First-principles data

At the r2SCAN+rVV10 level, SiF4 adsorbed on fluorinated bixbyite Y2O3(111), with 3.1 bridging F per nm² (coverage 0.52 per nm², intact) shows an energy cost of deforming the surface to its adsorbed geometry of 0.84 eV, an E(adsorbate in adsorbed geometry) − E(relaxed free adsorbate) of 3.37 eV, an interaction energy of the strained adsorbate and surface in the distortion/interaction analysis of -6.44 eV, a nonlocal correlation contribution to the adsorption energy (dispersion) of -0.31 eV, an adsorption ΔZPE of 0.03 eV and a top harmonic vibrational wavenumber of the adsorbate of 972 cm-1. According to PBEsol on HSE06 geometries, an O vacancy (charge +2; 0.1 Å into the amorphous HfO2 from the interface; nearest its centre are O at 1.0 Å, Hf at 2.2 Å and Hf at 2.3 Å) in a stack of amorphous HfO2 on amorphous In3GaZn2O8 (remark: atoms' shifts narrowly missed their lab check; one small model of the interface; includes a wider rearrangement of the stack; atoms move off their sites) has a defect-induced initial-state O 1s core-level shift for one atom 3.5 Å from the defect center of 0.19 eV, a defect-induced initial-state In 3d core-level shift for one atom 3.5 Å from the defect center of 0.23 eV, a defect-induced initial-state O 1s core-level shift for one atom 3.6 Å from the defect center of 0.36 eV and a defect-induced initial-state O 1s core-level shift for one atom 3.7 Å from the defect center of 0.19 eV. At the RPBE//r2SCAN+rVV10 level, the reaction Si-H* + SiH3Me → Si-SiH2Me* + H2 (ligand exchange on a hydrogen-ended surface) on hydrogen-passivated Si(100)-2×1 surface with one H bonded to each dimer Si atom (simulation cell of area 1.18 nm²) (remark: not checked against measurements) shows a reactant Ead (negative for exothermic adsorption) of 0.17 eV and a ΔE from infinitely separated reactants to infinitely separated products of 0.11 eV. At the ωB97M-V/SMD//B3LYP-D4 level, the aqueous cleavage of the Si-O bond of Si(OH)2-O in the ring Si(OH)2O(SiH2O)4 (a cluster model of SiO2) by HF with HCl (3 further explicit waters, etchant at 1 mol/L, its parts already together, associative path) (remark: this method missed its lab check; in ωB97M-V/SMD it lies below a neighboring minimum, so is no barrier from that side) shows a ΔG‡(TS2, H transfer) measured from the separated reactants at 25 °C of 36.5 kJ/mol. According to r2SCAN, interstitial Cl in IrO2 in P42/mnm (most stable site, Cl takes a site of O and pushes that atom out, Cl next to 3 Ir and 2 O, host O displaced off the lattice sites) (remark: rough, from a coarse k-mesh) has a trace of the relaxation volume tensor of 17.2 Å3. According to r2SCAN+rVV10//rev-vdW-DF2, SiBr3CH3(ads) → SiBr2CH3(ads) + Br(ads) on hexagonal MoSi2(10-11) (Si termination) (remark: the same calculation in rev-vdW-DF2 missed its lab check; the surface itself rearranges) has a barrier height from the adsorbed reactant to the transition state of 0.83 eV and a transition-state energy referenced to the vapor-phase reactant of 0.26 eV. According to r2SCAN, an O atom (bonded to 2 In and 2 Zn; 3.25 Å from the defect) at an O vacancy (charge +2; the missing O was bonded to 1 Ga and 2 Zn; nearest metals Zn at 2.1 Å, Ga at 2.1 Å, Zn at 2.9 Å, In at 2.9 Å and Ga at 3.1 Å) in a-InGaZnO4 obtained at a quenching rate of 3 K ps⁻¹ (remark: such values missed their lab check; a learned potential made the glass; includes a lasting rearrangement of the glass) has a ¹⁷O quadrupolar coupling constant C_Q of 2.80 MHz and an electric field gradient asymmetry parameter of 0.77. According to RPBE, Co diffusion along the Σ13 (31-40)[0001] symmetric tilt grain boundary in hcp Ru (remark: the same calculation in r2SCAN missed its lab check) has a substitutional Co energy relative to the most stable Co site there of 0.00 eV, an energy of the Co–vacancy complex on Ru sites above the most stable Co configuration there of 1.12 eV and a ΔE of the Co interstitial or interstitialcy vs. the most stable Co configuration there of 1.11 eV. According to HSE06, a Pt-on-Sc substitution in ordered Sc0.125Al0.875N in Cm, no. 8 (ordered alloy) has a dNN(Pt–N) at q = +3 of 1.90 Å, a Pt off-site displacement, q = +3 of 0.11 Å, a dNN(Pt–N) at q = +2 of 1.95 Å, a Pt off-site displacement, q = +2 of 0.13 Å, a dNN(Pt–N) at q = +1 of 2.00 Å and a Pt off-site displacement, q = +1 of 0.06 Å. At the r2SCAN level, P_S at the perfect screw dislocation in zinc monosulfide in F-43m, no. 216 (Burgers vector 1/2⟨110⟩, line along ⟨110⟩, core structure: shuffle set, in the middle of a six-membered ring, one defect per 15.2 Å of line) shows a P nearest-neighbour distance at the dislocation core (q = -1) of 2.23 Å, a Löwdin Q(P), core site, charge state -1 of -1.46 e, a core-centre distance of the minimum-energy site, charge -1 of 4.6 Å and a ΔV/V (Voronoi) of its most favorable site in the clean core (q = -1) of 0.6 %. According to rev-vdW-DF2, the band of the torsion of OH bonded to Hf (one mode per cell) at the reacting site before the step Hf-O-H* + SiMe3(NMe2) → Hf-O-SiMe3* + HNMe2 (earlier: HfCl4 binds at O-H and loses Cl as HCl, then H2O replaces the grafted group's Cl with OH, releasing HCl (three times)) on low-cristobalite SiO2(101) (single-silanol coverage: 4.9 nm⁻²) (simulation cell of 1.6 nm²) (remark: such values missed their lab check in r2SCAN+rVV10; less sure, as it couples to atoms that were held) has an ω_harm of 439 cm-1. At the HSE06 level, the complex formed by a Si-on-Hf substitution and a Nb-on-Hf substitution in monoclinic hafnium(IV) oxide in P21/c, no. 14 (total magnetic moment 0 μB for q = +1 and 1 μB for q = 0) (remark: such energies were too low in their lab check) shows a vertical PL energy, conduction band electron captured by the defect at q = +1 of 0.73 eV and a vertical optical transition energy for electron ionization at q = 0 of 2.57 eV. At the HSE06 ΔSCF level, a Zr atom (bonded to 6 O at 2.03 to 2.49 Å and 1 N at 2.06 Å; bonded to the added N; 1.4 Å into the orthorhombic Hf0.5Zr0.5O2 from the interface) at an O vacancy with added N (charge -1; 0.3 Å into the orthorhombic Hf0.5Zr0.5O2 from the interface) in a stack of layer of (100)-oriented o-Hf0.5Zr0.5O2 with an amorphous SiO2 underlayer (remark: atoms' shifts narrowly missed their lab check; one small model of the interface; the alloy is an ordered stand-in) shows a Zr 3d CLS vs. the same atom with the defect absent of -0.92 eV. According to ωB97M-V/C-PCM//B3LYP-D4, Sc-O bond breaking by OH⁻(aq) in Sc2O3 modeled as a ScCl2(H2O)-OSc(OH)2(H2O) cluster (3 more waters included explicitly, 1 mol dm⁻³ etchant, proceeds by hydrolysis) (remark: this method missed its lab check; the change with temperature is unreliable; the metal has fewer neighbors than in many solids, so may react far more easily than its film; the metal may hold too few waters; ωB97M-V's barriers on metals are below measured ones; forms with a further bridge, which can be much lower, were left out) has a lg(k/s⁻¹) per bond from Eyring theory at 80 °C and c(etchant) = 1 mol/L of 4.0. According to RPBE, Zn5 cluster on Cu(100) (lowest total energy among the structures sampled, no cluster-surface reaction) (remark: the same calculation in r2SCAN+rVV10 missed its lab check; a larger cell may hold a lower, longer shape) has an Eb/n relative to isolated adatoms (positive = attractive) of 0.07 eV, a single-atom removal energy, referenced to an isolated adatom on the surface of 0.12 eV, a formation energy per metal atom (reference: bulk metal) of -0.17 eV, a binding energy per atom relative to free atoms (positive = bound) of 0.91 eV and a reaction energy for dissociation into adsorbed fragments of 3 and 2 atoms of 0.10 eV. At the LAK on r2SCAN geometries level, an O atom (bonded to 1 In and 2 Ga; 3.91 Å from the defect) at an O vacancy with one H 5.5 Å away (charge +1; as H on metal; the missing O was bonded to 1 In and 2 Ga; the metals nearest to the vacant site are Ga at 1.8 Å, Ga at 2.1 Å, In at 2.3 Å, Ga at 2.8 Å and Ga at 3.3 Å) in amorphous 2:3:1 indium-gallium-zinc oxide (remark: such values missed their lab check; a learned potential made the glass) shows a ¹⁷O quadrupolar coupling constant C_Q of 5.59 MHz. According to r2SCAN on HSE06 geometries, interstitial Mo in wurtzite gallium mononitride (charge +1, spin 1/2, about C3v symmetry, nucleus: N with 4 Ga at 1.92 to 2.20 Å and 1 Mo at 2.25 Å, 2.25 Å from the atom with the most spin, mean of 3 alike) (remark: in a test radical the isotropic part was over 25% off the all-electron value) has an isotropic part of the nitrogen-14 hyperfine tensor of 3.92 MHz and a ¹⁴N dipolar HFCC A_dip (A∥ = A_iso + 2A_dip) of 2.25 MHz. At the r2SCAN+rVV10 level, initially clean Al(100) after adsorption of 0.8 N atoms per nm² (cell area 1.27 nm²) (remark: a rebuilt layer, which a real surface needn't reach) shows a broken backbonds per supercell of 1. At the r2SCAN level, an O atom (bonded to 2 In, 1 Ga and 1 Zn at 2.04 to 2.24 Å) in amorphous 1:3:6 indium-gallium-zinc oxide (defect-free, melt-quenched sample 6) (remark: such values missed their lab check; a learned potential made the glass) shows a ¹⁷O quadrupolar coupling constant C_Q of 2.53 MHz and an electric field gradient asymmetry parameter of 0.28. According to RPBE, a regular Hf-O bond near the interface of HfO2 on Ge(001) (1.8 Å into the amorphous HfO2 from interface 1, the upper (001) face of Ge against HfO2, total charge 0, reaction: among the atoms of Hf-O + H2O, a step that breaks Ge-Ge, O-Hf, O-Hf, Hf-O and O-H and forms Ge-O, Hf-O, Hf-O and O-H) (remark: one path at one site in one model; an end point may not be fully relaxed; the path dips below its start; not checked against measurements) has an energy of the initial state with respect to the neutral site plus free H2O of 0.23 eV. According to LDA, a parallel bilayer of GaSe sliding from AbbA BccB to AbbA CaaC stacking (under a vertical pressure of 8 GPa, sites lettered from the bottom, anions in capitals) (remark: not checked against measurements) has a Frenkel-Kontorova shear soliton energy of 1.653 eV/nm, a FK-model line energy of a tensile stacking boundary of 2.675 eV/nm and a width of a tensile stacking boundary according to the Frenkel-Kontorova model of 2.80 nm. According to rev-vdW-DF2//r2SCAN+rVV10, the removal of one surface atom as IrF4(g) on Ir(111)-(2×2)-O (0.25 ML O in fcc hollows) with 11.8 F per nm² adsorbed (cell area 1.02 nm²) (remark: not checked against measurements; a rebuilt layer, which a real surface needn't reach; an upper bound; r2SCAN+rVV10's magnetism here may be an artefact) has an energy required for removal at the least strongly held site found, any ligands being taken from the surface of 2.05 eV. According to DD-PBE0 on r2SCAN geometries, Ni interstitial in a-Nb2O5 (energetically preferred site of each cell, arithmetic mean over cells) (remark: not checked against measurements; a learned potential made the glass) has an E(+3/+2) - E_VBM of 1.57 eV. According to rev-vdW-DF2, an ordered monolayer of the alcohol C12H26O (R-OH → RO* + H*, R = dodecyl, H* on a surface anion) on bare RuO2(110) (5.1 molecules per nm², 2 per cell) (remark: this kind of calculation missed its lab check; r2SCAN+rVV10's magnetism here may be an artefact; such tilts were far too large; protons moved, so the layer isn't quite the equation's product; without spin, though the layer may be magnetic) has a mean tilt angle θ of the tails relative to the surface normal of 15 °.